Computed values

Q: What does dielectric-dependent range-separated hybrid r2SCAN give for a single Se atom adsorbed on the S side of free-standing 2H Janus MoSSe monolayer?
A: The thermodynamically stable charge state with the Fermi level at mid-gap is 0.00 e, the maximum stable charge state is 1 e and the lowest stable charge state is 0.00 e.

Task: estimate the r2SCAN+rVV10 result for antiparallel bilayer SnSe2 with AbC AcB stacking (stacking order: bottom → top, anions: uppercase) (remark: not checked against measurements).
Answer: dipole potential step (upper vacuum relative to lower vacuum) 16.7 mV, V_top − V_bottom (mean electrostatic potential at each layer's atoms) 18.9 mV and sheet density of electrons donated by the lower layer to the upper layer -0.43 ×10¹² cm⁻²

Task: estimate the ωB97M-V//ωB97X-D3(BJ) result for the gas-phase dissociative ionization e⁻ + SiF(OSiH3) → SiF + SiH3O⁺ (rearranged) + 2 e⁻ (remark: not checked against measurements).
Answer: thermochemical threshold Eth(0 K) 11.85 eV

Task: estimate the PBEsol ΔSCF on r2SCAN+rVV10 geometries result for an O atom (in ClMoO2; bonded to Mo; one of 2 alike) of the adsorbed product of the step O-H* + MoO2Cl2 → O-MoO2Cl* + HCl on Si(100)-(2×1):H,OH with one of each on every dimer and all OH along the same edge of the row (θ = 0.85 nm⁻²) (remark: not checked against measurements; the product may have lower forms; less sure, as electrons probably drifted into a level that the hole pulls down).
Answer: O 1s CLS vs. Mo-bonded O in gas-phase MoO2Cl2 -3.08 eV

Task: estimate the PBEsol + Landauer transport result for Zn at the coherent Σ3 (112)[1-10] twin STGB of Mo (bcc) (substitutional at Mo site, 2.74 solute atoms/nm²) (remark: the same calculation in r2SCAN missed its lab check on pure metals' clean boundaries; may not be converged).
Answer: solute-induced increase in specific grain boundary resistance 0.154 fΩ m², specific resistance 0.802 fΩ m², 1 − T̄ (T̄ = mean electron transmission probability) 49.8 % and G/A (Landauer) 0.6212 ×10¹⁵ S/m²

Q: What does rev-vdW-DF2 give for the reaction Si2H6* + F* → SiH3SiH2* + HF* on Ir(111) precovered with 7.8 F per nm² (1.03 nm² surface supercell) (remark: this method missed its lab check on clean surfaces' barriers; an adsorbed state may be short-lived; only a state on top of the layer, and a chemisorbed one may have been missed; it may split as it lands; only an estimate, as no saddle converged; a reactant or product has no intact minimum; the top lies below the separated reactants or products)?
A: The barrier height from the separately adsorbed reactants is -0.66 eV.

Task: estimate the r2SCAN+rVV10 result for a shorted capacitor of polar (Pca21) Hf0.5Zr0.5O2 (001) between Mo(110) electrodes (8 cation planes thick, ordered alloy, bcc Mo strained to fit the film, abrupt single-domain model, polarization counted from cubic fluorite, with Y in place of all the outermost cations and 1/2 O removed for each outermost cation at its top interface, polarized away from the top interface, at the interface that the polarization points toward) (remark: not checked against measurements; the film reconstructed here).
Answer: d(outermost film cations–first electrode plane) 2.64 Å, buckling Δz of the first electrode plane 0.31 Å, areal Bader charge density of the nearer half of the electrode 0.72 e/nm², mean Bader charge on the outermost oxygen atoms of the film -1.26 e and max. height of film O above the film's terminating cation layer 1.08 Å

Task: estimate the r2SCAN+rVV10 result for a shorted capacitor of wurtzite GaN (0001) between Re(0001) electrodes (8 cation planes thick, hcp Re strained to fit the film, abrupt single-domain model) (remark: not checked against measurements).
Answer: lowest eigenvalue of the in-plane strain tensor of the electrode matched to the film (tension positive) 0.0 % and max. principal electrode strain for lattice matching to the film (tensile > 0) 0.0 %

Task: estimate the LAK on r2SCAN geometries result for an O atom (bonded to 1 In, 1 Ga and 1 Zn; 3.04 Å from the defect) at an O vacancy (charge 0; the missing O was bonded to 1 In, 1 Ga and 2 Zn; nearest metals Ga at 1.6 Å, Zn at 1.9 Å, Zn at 2.5 Å, In at 2.5 Å and Ga at 3.5 Å) in a-InGaZnO4 obtained at a quenching rate of 3 K ps⁻¹ (remark: such values missed their lab check; a learned potential made the glass).
Answer: C_Q(¹⁷O) 5.34 MHz

Q: What does transition-state theory on ωB97M-V//r2SCAN+rVV10 give for the reaction OH* + imidazole → N2C3H3* + H2O on methyl-terminated amorphous SiO2 with residual OH (2.8 Si-CH3 and 1.4 OH per nm²), a model of SiOCH (A = 1.45 nm², P = 10 Pa) (remark: r2SCAN+rVV10 missed its lab check on sticking probabilities; one patch of a glass that a learned potential made; the slab may have a lower form)?
A: The Arrhenius activation energy of the surface reaction starting from the adsorbed state at 250 °C is 2.34 eV, the decadic logarithm of the rate coefficient in s⁻¹ for reaction out of the adsorbed state at 250 °C is -9.7, the log10(k_−1/s⁻¹) for the reverse step at 250 °C is -2.1 and the log10 of the reactive uptake coefficient at 250 °C is -17.9.

Q: What does DLPNO-CCSD(T)/CBS//B3LYP-D4 plus ωB97M-V/SMD solvation give for the HF-induced splitting of the Si–N bond in a water-solvated silicon nitride cluster (Si(NH2)3-NH2) (3 additional explicit waters, etchant concentration 1 mol/L, associative mechanism, alternative to the lowest-energy path located) (remark: this method missed its lab check; ωB97M-V's Si-N barriers are far below those from measured etch rates)?
A: The overall free-energy barrier ΔG‡ (25 °C, largest climb from the reactants or any earlier minimum) is 17.4 kJ/mol.

Task: estimate the ωB97M(2)//PBE0-D3(BJ) result for the gas-phase reaction Mo3F15 → 3 MoF5 (remark: not checked against measurements; a ground state's spin is unsure).
Answer: dissociation enthalpy (T = 298 K) 254.1 kJ/mol